Simulation summary

crystal, system, functional, remark, "reaction energy (from the separated reactants to the separated products, at the best site found) [eV]"
hydroxylated m-HfO2(-111) with 2.3 terminal and 2.3 bridging OH per nm², "reaction O-H* + ZrBr4 → O-ZrBr3* + HBr (first ligand exchange), 1.31 nm² cell", rev-vdW-DF2//r2SCAN+rVV10, not checked against measurements, -1.51